First-principles data

Crystal	Space group	Case	Functional	Result
Nb2Te	No. 12	iodine substitutional on tellurium (I_Te) (site 2 of 2), substitution level 1/12	r²SCAN	energy of substitution 1.1 eV
ordered HfSb0.5As0.25P0.25	No. 164	neutral arsenic on the antimony site (As_Sb), 32-atom supercell, elemental reference states	PBEsol	defect formation enthalpy ΔHf -0.7 eV